Within r²SCAN, the (0001) facet of C14 SrMg2 [P63/mmc] is found to have a surface energy per unit area of 0.68 J m⁻².

Li6BaBi2Te [R3m] (temperature: 300) was studied in r2SCAN+rVV10, where its largest eigenvalue of κ_lat (r2SCAN, phonon BTE, T = 300 K) equals 1.48 W/(m K), its average LTC at room temperature excluding isotope scattering, from r2SCAN Boltzmann transport calculations equals 1.36 W/(m K), its four-phonon scattering fraction for heat-carrying modes at room temperature from the Boltzmann transport equation with r2SCAN equals 28.7 %, its thermal-conductivity-weighted median phonon mean free path at room temperature from r2SCAN BTE calculations equals 17.2 nm, its κ_L along a at room temperature (BTE, r2SCAN) equals 1.48 W/(m K) and its b-axis lattice thermal conductivity at room temperature from the Boltzmann transport equation with r2SCAN equals 1.48 W/(m K).

NdNOF4 [P21/m] was studied in r2SCANh (remark: 4f moments left out), where its total magnetic moment per atom equals 0.00 μ_B/atom.

BiSn4PTe4 [Cm] (temperature: 300) was studied in PET-OMat, anharmonic (SCPH), on a structure that the potential relaxed and DFT didn't, where its lowest static mode wavenumber in the superlattice at room temperature from SCPH using a machine-learned force field equals 22 cm-1, its static frequency of the softest cell-doubling mode at room temperature (SCPH, machine-learned potential) equals 22 cm-1, its static frequency of the lowest Γ-point optical phonon, if polar, at room temperature from SCPH with a machine-learned potential equals 33 cm-1, its degree of anharmonicity at room temperature with zero-point vibrations included (SCPH, ML potential) equals 0.38, its vibrational free energy at room temperature from SCPH with a machine-learned potential equals -77.3 meV per atom and its temperature above which the structure is dynamically stable by SCPH with a machine-learning interatomic potential equals 0.0 K.

MgS2 [Pa-3] was studied in harmonic phonons in HSE06 (as a correction to r2SCAN's), where its lowest ω_opt(Γ) from HSE06 (< 0 if imaginary) equals 125 cm-1, its HSE06 hybrid-functional frequency of the top Gamma-point mode excluding the LO shift equals 521 cm-1, its HSE06 frequency of the softest primitive-cell-doubling mode (negative values denote imaginary frequencies) equals 93 cm-1, its frequency of the most unstable phonon mode in HSE06 (negative, or 0 if all modes are stable) equals 0 cm-1, its maximum phonon frequency (HSE06) equals 521 cm-1 and its HSE06 mean phonon frequency ⟨ω⟩ equals 252 cm-1.

CuAl2AsSe2 [I-4m2] was studied in r²SCAN, where its density equals 4.40 g/cm^3, its signed distance to the hull of all other phases (positive above) equals 13 meV per atom and its cohesive energy of the solid equals 3.87 eV atom⁻¹.

Hf6WO6N6 [R-3] was studied in r²SCAN, where its heat of formation equals -2.55 eV atom⁻¹.

NaSc(TeO3)2 [R3] was studied in HSE06+D3, where its mean atomic volume equals 15.3 Å³/atom.

SnGeSi4 [P-3m1] was studied in r²SCAN, where its density equals 3.68 g/cm^3, its signed distance to the hull of all other phases (positive above) equals 96 meV per atom and its cohesive energy of the solid equals 4.21 eV atom⁻¹.

Within strained cells' levels (r2SCAN, without spin-orbit coupling), MgCd3Se4 [P-43m] is found to have a valence-band deformation potential of 1.1 eV.

Within r²SCAN, CaB2C16 [Cmmm] is found to have a heat of formation of -0.09 eV atom⁻¹.

Within r2SCAN, with independent particles, Re4IrAl2 [I4/mmm] is found to have a film extinction coefficient at 365 nm of 3.23 and a thin-film refractive index (n) at λ = 365 nm of 3.55.

Within Boltzmann equation in r2SCAN, with Al's mass set to 10.8, AlB3N4 [P-43m] (temperature: 300, mass of: Al, mass: 10.8) is found to have a wave-like tunneling fraction of the lattice thermal conductivity at room temperature from the Boltzmann transport equation in r2SCAN with the mass of one element altered of 0.68 %, a 4-phonon to total scattering rate ratio τ_4ph⁻¹/τ_tot⁻¹ for heat-carrying modes with one element's mass rescaled (phonon BTE, r2SCAN, 300 K) of 1.8 %, a phonon MFP at 50% κ_L accumulation at room temperature from the r2SCAN BTE with the atomic mass of one element modified of 96.6 nm, a lattice thermal conductivity along the a axis at room temperature from the Boltzmann transport equation in r2SCAN with the atomic mass of one element changed of 147.74 W/(m K), a phonon thermal conductivity along the b axis at room temperature from r²SCAN Boltzmann transport calculations with the mass of one atomic species modified of 147.74 W/(m K) and a r²SCAN Boltzmann transport lattice thermal conductivity κ_lat along c at room temperature with an artificial mass for one element of 147.74 W/(m K).

Within r²SCAN, the (311) facet of Sr2GaNbO6 [Fm-3m] is found to have an E_vac − E_VBM of 5.40 eV.

Within r²SCAN, the (100) facet of ZnAs2 [I4122] is found to have a surface energy per unit area of 0.64 J m⁻².

TiNiSb [F-43m] was studied in LDA, where its total magnetic moment per atom equals 0.00 μ_B/atom.

Within r²SCAN, the (001) facet of MnNiSn [Cmcm] is found to have a surface energy per unit area of 1.12 J m⁻².

K2SiN2 [Ibam] was studied in r²SCAN, where its density equals 2.71 g/cm^3, its signed distance to the hull of all other phases (positive above) equals 6 meV per atom and its cohesive energy of the solid equals 3.90 eV atom⁻¹.

The (001) facet of CuNi3O7 [P-1] was studied in r²SCAN, where its E_vac − E_VBM equals 6.60 eV.

SrTi(BO3)2 [R-3] was studied in r²SCAN, where its total magnetic moment per atom equals 0.00 μ_B/atom.

Within r²SCAN, Tc2GaAlSi2 [P4mm] is found to have a compression modulus of 205 GPa.

Ge5P12Se5 [Pm] was studied in HSE06, where its calculated minimum vertical gap between the valence and conduction bands equals 0.78 eV.

Within r²SCAN, trigonal Ti2C [R-3m] is found to have a mean atomic volume of 13.2 Å³/atom.

Within r2SCAN's bands fitted to HSE06's (with spin-orbit coupling), Tl2CdSiTe4 [I-42m] (temperature: 600, bands: hse06, carriers: electrons, doping: 19) is found to have an energy gap E_g of the band structure used, at the HSE06+SOC level of 0.94 eV.